diamond-cubic Ge (Fd-3m), vacancy of Ge next to interstitial H, in its lowest form at each charge / DFT-HSE06 / ΔV_rel (q = -2, E_F = E_V) -9.4 Å³ / ΔV_rel (q = -2, E_F = E_C) -25.8 Å³ / minimum dE_f/dε over defect orientations for biaxial tensile strain in the (001) plane, q = -2, E_F at the VBM 34 meV/% / maximum dE_f/dε over defect orientations for biaxial tensile strain in the (001) plane, q = -2, E_F at the VBM 99 meV/% / minimum ∂E_form/∂ε over orientations, uniaxial tension along [110] with lateral relaxation, charge state -2, Fermi level at E_v 1 meV/% / max. dE_f/dε over orientations (uniaxial stress ∥ [110], tensile ε > 0, q = -2, E_F = E_VBM) 96 meV/%
GaP, Ru_i, ground-state configuration along the migration path / DFT-r2SCAN (remark: not checked against measurements) / defect relaxation volume for q = 0 8.8 Å³